First-principles data

Zr2TiMoC4 [R3m, rhombohedral], P incorporated on the C sublattice (next to 3 Mo and 3 Zr), 1/16 substitution by r2SCAN -> length of lattice vector a 3.247 Å, c lattice constant 31.42 Å, per-atom volume change ΔV/V_0 3.296 %
RhPd3Te6 [R3], Ni substituting for Pd (site 2 of 3), 1 in 12 by PBEsol -> length of lattice vector a 7.061 Å, c lattice constant 16.03 Å, average of the 7 shortest interatomic distances from the doping site 2.671 Å, per-atom volume change ΔV/V_0 -0.849 %